According to r2SCAN+D3(BJ), a nanosheet of trigonal hafnium tungsten oxide HfW2O8 (P-3m1, #164) (1 ML) has a calculated smallest direct gap of 4.458 eV.

At the LDA level, tetragonal copper phosphide Cu8P(100) (I4/mmm, #139) (film 7.6 angstroms in thickness) (remark: doubtful: it includes the strain energy of another functional's geometry) shows a surface energy of 1.78 J/m2.

According to LDA, the neutral C interstitial (C_i) in cubic yttrium zirconium nitride YZr3N4 (Pm-3m, #221) (32 atoms per supercell) has a density of states within about 0.4 eV of the Fermi level of 0.258 states/eV per atom.

According to r²SCAN, orthorhombic ordered Mg0.75Hg0.25Se (Pmn2_1, #31) has a lattice constant a of 8.499 Å, a lattice constant b of 7.361 Å and a lattice constant c of 6.922 Å.

According to HSE06, a Zn atom occupying an Al lattice site (ZnAl) (12-fold site) in monoclinic Sc-Mn-Al compound ScMn4Al8 (C2/m, #12) (1 of 16 replaced) has a density of states within about 0.4 eV of the Fermi level of 0.361 states/eV per atom.

According to r²SCAN, monoclinic tungsten titanium molybdenum carbide WTi3Mo2C6(110) (C2/m, #12) (film 8.6 angstroms in thickness) has a surface energy of 2.31 J/m2.

According to HSE06, the (100) surface of AgCuTl2Cl6 (I4/mmm) (6.9 Å film) has a calculated smallest direct gap of 1.056 eV.

According to BEEF-vdW, cubic Ir-Rh-Al compound IrRhAl2(110) (Fm-3m, #225) (film 10.5 angstroms in thickness) (remark: doubtful: it includes the strain energy of another functional's geometry) has a surface energy of 1.88 J/m2.

At the r2SCAN+SOC level, monoclinic Pt-Pd compound PtPd5(100) (C2/m, #12) (film 9.0 angstroms in thickness) shows a density of states within about 0.2 eV of the Fermi level of 1.848 states/eV per atom.

At the SevenNet-0 (machine-learned potential) level, Mg2Cd4S4TeSe (Cm) shows a shear modulus (Hill average) of 13.93 GPa, a Young's modulus (Hill average) of 37.99 GPa, a highest zone-centre vibration of the computed cell of 311.4 cm⁻¹, an energy of mixing from MgCd2S2Te and MgCd2S2Se in the Imm2 structure of 3.050 meV/atom, a Poisson's ratio (Hill average) of 0.364 and a longitudinal speed of sound in a polycrystal of 3.925 km/s.

According to HISS, IrBi2 (C2/m) has a calculated band gap of 0.00 eV. Measurements on IrBi2 (monoclinic, P21/c) find a band gap of 0 eV (a metal, no gap).

At the r²SCAN level, Ir substituting for Sn in LiNbO3-type ZnSnO3 (R3c) (1 in 8) shows a net spin moment of the cell of 1 μB and a largest spin moment on one atom of 0.574 μB.

At the HSE06 level, orthorhombic Ru-Ir compound RuIr(001) (Pmma, #51) (film 14.1 angstroms in thickness) shows a density of states within about 0.2 eV of the Fermi level of 0.780 states/eV per atom.

At the LDA level, tetragonal AsScTe(100) (P4/nmm, #129) (film 9.7 angstroms in thickness) shows a density of states within about 0.2 eV of the Fermi level of 0.477 states/eV per atom.

According to v2-sregTM, rhombohedral As4GeS3Y8 (R-3m, #166) has a density of states within about 0.4 eV of the Fermi level of 0.235 states/eV per atom.

According to HSE06, tetragonal calcium nickel germanide CaNi4Ge6(001) (I-42m, #121) (film 4.4 angstroms in thickness) (remark: doubtful) has a density of states within about 0.2 eV of the Fermi level of 0.368 states/eV per atom.